DFT results

r2SCAN+rVV10 predicts that the TiRu(100)/BaTe(100) interface has a shortest distance across of 2.68 Å and an interface dipole of 0.870 eV.

r2SCAN+rVV10 gives P6/mmm ZrB2(10-11) on R-3m Bi4Te3(10-11) a shortest distance across of 2.25 Å and an interface dipole of -0.405 eV.

r2SCAN+rVV10 predicts that the CrB(010)/BP(100) interface has a shortest distance across of 1.67 Å.

r2SCAN+rVV10 gives the TiN(100)/SrMg2As2(10-11) interface a shortest distance across of 2.22 Å and an interface dipole of -0.0742 eV.

r2SCAN+rVV10 gives the V2AlC(0001)/tetragonal ZrO2(100) interface, fit 2 a shortest distance across of 1.94 Å and an interface dipole of 2.20 eV.

r2SCAN+rVV10 predicts that the TaO2(100)/Cu2ZnGeSe4(103) interface has a shortest distance across of 2.38 Å and an interface dipole of -0.0424 eV.

r2SCAN+rVV10 gives I41md NbAs(101) on F-43m CdTe(110) a shortest distance across of 2.69 Å and an interface dipole of 0.410 eV.

r2SCAN+rVV10 gives the Ta2N(0001)/rhombohedral LaAlO3(0001) interface a shortest distance across of 1.97 Å.

r2SCAN+rVV10 predicts that Pnma IrGe(011) on P3221 SiO2(10-10) has a shortest distance across of 1.78 Å.

r2SCAN+rVV10 predicts that the WN(10-10)/hexagonal CuAlO2(10-10) interface, fit 2 has a shortest distance across of 2.03 Å and an interface dipole of 0.871 eV.

r2SCAN+rVV10 predicts that the V(100)/Na3AgO2(110) interface has a shortest distance across of 1.80 Å and an interface dipole of 2.51 eV.

r2SCAN+rVV10 gives Fm-3m Ag(110) on I-42d CuInS2(101), fit 3 a shortest distance across of 2.51 Å and an interface dipole of -0.945 eV.

r2SCAN+rVV10 predicts that the Ni3S2(10-11)/SrTiN2(001) interface has a shortest distance across of 1.86 Å and an interface dipole of 2.65 eV.

r2SCAN+rVV10 gives P63/mmc Zr2InN(0001) on R-3m BaSiF6(11-20) a shortest distance across of 2.30 Å and an interface dipole of 1.56 eV.

r2SCAN+rVV10 gives the Cu(100)/Ba2SnO4(001) interface a shortest distance across of 2.04 Å and an interface dipole of 2.94 eV.

r2SCAN+rVV10 predicts that the ZnSe(110)/SrTa4O11(11-20) interface has a shortest distance across of 1.88 Å.

r2SCAN+rVV10 gives the HfGe2(010)/Bi2GeO5(100) interface a shortest distance across of 2.07 Å and an interface dipole of -1.35 eV.

r2SCAN+rVV10 predicts that the ScAl3(111)/BaF2(111) interface has a shortest distance across of 1.94 Å and an interface dipole of 2.03 eV.

r2SCAN+rVV10 gives Fm-3m Al(100) on Ima2 Sr2In2O5(100) a shortest distance across of 1.70 Å and an interface dipole of 0.644 eV.

r2SCAN+rVV10 gives the AlB2-type YSi2(10-10)/AgGaS2(110) interface, fit 3 a shortest distance across of 2.18 Å and an interface dipole of -0.545 eV.

r2SCAN+rVV10 predicts that the NiSb(10-10)/Mg3Nb6O11(11-20) interface has a shortest distance across of 2.62 Å and an interface dipole of 1.35 eV.

r2SCAN+rVV10 gives the Y2C(0001)/PbSe(111) interface, fit 4 a shortest distance across of 2.78 Å and an interface dipole of 0.454 eV.

r2SCAN+rVV10 predicts that Fm-3m Cu(110) on Pnna SnWO4(010) has a shortest distance across of 2.42 Å and an interface dipole of 0.532 eV.

r2SCAN+rVV10 gives the Au(100)/KNbO3(010) interface, fit 3 a shortest distance across of 2.25 Å and an interface dipole of 0.835 eV.